DFT results

crystal  space group  case  theory  remark  result
PtZn<sub>2</sub>Al  P6<sub>3</sub>/mmc, no. 194  neutral V<sub>Al</sub> center, simulation box of 32 atoms  vdW-DF-cx  -  density of states within about 0.4 eV of the Fermi level 0.264 states/eV per atom
Ga<sub>3</sub>Al<sub>5</sub>N<sub>7</sub>As  Cm, no. 8  neutral V<sub>Ga</sub> center (site 1 of 3), simulation box of 32 atoms  HSE06  -  density of states within about 0.4 eV of the Fermi level 0.046 states/eV per atom
Ba<sub>2</sub>AuCuAs<sub>2</sub>  P-6m2, no. 187  Cd<sub>Cu</sub> center, 1/4 substitution  PBEsol  -  density of states within about 0.4 eV of the Fermi level 0.340 states/eV per atom
Hf<sub>3</sub>Zr<sub>3</sub>TaN<sub>8</sub>  R-3m, no. 166  neutral Ta<sub>Hf</sub> center, simulation box of 30 atoms  HSE06  -  density of states within about 0.4 eV of the Fermi level 0.250 states/eV per atom
Hf<sub>2</sub>ZrTi<sub>5</sub>N<sub>8</sub>  R3m, no. 160  -  vdW-DF2  -  density of states within about 0.4 eV of the Fermi level 0.408 states/eV per atom
Hf<sub>5</sub>Ge<sub>4</sub>  P6<sub>3</sub>/mcm, no. 193  neutral V<sub>Hf</sub> center (8-fold site), simulation box of 36 atoms  r²SCAN  -  density of states within about 0.4 eV of the Fermi level 0.419 states/eV per atom
Pd<sub>2</sub>NiZn  Fm-3m, no. 225  neutral Ni<sub>Pd</sub> center, simulation box of 32 atoms  PBEsol  doubtful: the average over energy may be far from the value at the Fermi level itself, and can even change the other way  density of states within about 0.4 eV of the Fermi level 1.285 states/eV per atom; spin polarisation near the Fermi level -43.77 %
InAl2C  P63/mmc  Zn substituting for In, 1 in 8  r2SCAN+rVV10+SOC  -  density of states within about 0.4 eV of the Fermi level 0.169 states/eV per atom
Hf2TaS4Se2  P3m1  Y substituting for Ta, 1 in 4  PBEsol  -  density of states within about 0.4 eV of the Fermi level 0.206 states/eV per atom
Ta<sub>5</sub>GaB<sub>2</sub>  Fmmm, no. 69  neutral Ga<sub>Ta</sub> center (14-fold site), simulation box of 32 atoms  vdW-DF-cx  -  density of states within about 0.4 eV of the Fermi level 0.402 states/eV per atom
Sr<sub>3</sub>CaFe<sub>4</sub>O<sub>12</sub>  Amm2, no. 38  -  r²SCAN  -  density of states within about 0.4 eV of the Fermi level 0.168 states/eV per atom; spin polarisation near the Fermi level -7.51 %; largest spin moment on one atom 3.253 μB
Ba2AuSe  Cmcm  I substituting for Se, 1 in 8  PBEsol  -  density of states within about 0.4 eV of the Fermi level 0.608 states/eV per atom
ZrFeCoGa  F-43m  neutral Co-on-Zr antisite, 32-atom cell  PBEsol  -  density of states within about 0.4 eV of the Fermi level 0.733 states/eV per atom; spin polarisation near the Fermi level -4.21 %; net spin moment of the cell 3.142 μB; largest spin moment on one atom 1.523 μB
Sr<sub>2</sub>CaIr  Pnma, no. 62  -  r2SCAN+SOC  -  density of states within about 0.4 eV of the Fermi level 0.536 states/eV per atom
La6Al2O  Fm-3m  neutral Al vacancy, 36-atom cell  HSE06  -  density of states within about 0.4 eV of the Fermi level 0.802 states/eV per atom
Mg<sub>5</sub>Rh<sub>2</sub>Pt  Pbam, no. 55  neutral V<sub>Mg</sub> center (13-fold site), simulation box of 32 atoms  HSE06  -  density of states within about 0.4 eV of the Fermi level 0.276 states/eV per atom
Mg4SbAsN  Cmcm  -  r2SCAN+D4  -  density of states within about 0.4 eV of the Fermi level 0.419 states/eV per atom
CaIrPtSi<sub>2</sub>  P4/nmm, no. 129  neutral Pt<sub>Ir</sub> center, simulation box of 30 atoms  r²SCAN  -  density of states within about 0.4 eV of the Fermi level 0.330 states/eV per atom
Zr<sub>2</sub>PtNi<sub>2</sub>  P4/mbm, no. 127  Pd<sub>Pt</sub> center, 1/6 substitution  HSE06  -  density of states within about 0.4 eV of the Fermi level 0.469 states/eV per atom
MgLaZn<sub>2</sub>In  I-4m2, no. 119  neutral La<sub>In</sub> center, simulation box of 25 atoms  HSE12s  -  density of states within about 0.4 eV of the Fermi level 0.429 states/eV per atom
ZrTi<sub>5</sub>C<sub>6</sub>  P4/mmm, no. 123  -  SOGGA  -  density of states within about 0.4 eV of the Fermi level 0.166 states/eV per atom
NiZn<sub>2</sub>Al<sub>6</sub>  P31m, no. 157  -  HSE06  -  density of states within about 0.4 eV of the Fermi level 0.243 states/eV per atom
Mn₂YGe₂  I4/mmm, No. 139  neutral vacancy on the germanium sublattice, 25-atom cell  PBEsol  -  density of states within about 0.4 eV of the Fermi level 0.713 states/eV per atom; spin polarisation near the Fermi level -18.17 %; net spin moment of the cell 21.55 μB; largest spin moment on one atom 2.461 μB
Ta2Si  I4/mcm  Ti substituting for Si, 1 in 8  HSE06  -  density of states within about 0.4 eV of the Fermi level 0.509 states/eV per atom
Sc<sub>6</sub>SbSe<sub>5</sub>  C2/m, no. 12  -  PBEsol  -  density of states within about 0.4 eV of the Fermi level 0.553 states/eV per atom
Si<sub>7</sub>C  Cm, no. 8  P<sub>C</sub> center (site 2 of 2), 1/4 substitution  r²SCAN  -  density of states within about 0.4 eV of the Fermi level 0.096 states/eV per atom
Ga<sub>4</sub>AlN<sub>4</sub>P  Imm2, no. 44  -  r2SCAN+D3(BJ)+SOC  -  density of states within about 0.4 eV of the Fermi level 0.041 states/eV per atom
Mg4Pd3  R-3  neutral Pd vacancy, 28-atom cell  LDA  doubtful  density of states within about 0.4 eV of the Fermi level 0.392 states/eV per atom
Nb<sub>3</sub>V<sub>2</sub>N<sub>5</sub>  P-6m2, no. 187  P<sub>N</sub> center (next to 3 Nb and 3 V), 1/20 substitution  HSE12s  -  density of states within about 0.4 eV of the Fermi level 0.085 states/eV per atom
Sc<sub>9</sub>ZrIn<sub>2</sub>  P4/mmm, no. 123  Hf<sub>Sc</sub> center (site 2 of 4), Hf doping level: 11.1%  HSE06  -  density of states within about 0.4 eV of the Fermi level 0.912 states/eV per atom
Pt<sub>2</sub>NiAl<sub>3</sub>  P-4m2, no. 115  Ga<sub>Pt</sub> center, 1/8 substitution  HSE06  -  density of states within about 0.4 eV of the Fermi level 0.386 states/eV per atom
Hf<sub>5</sub>Si<sub>4</sub>  P-31m, no. 162  neutral O<sub>i</sub> center, simulation box of 54 atoms  HSE06  -  density of states within about 0.4 eV of the Fermi level 0.336 states/eV per atom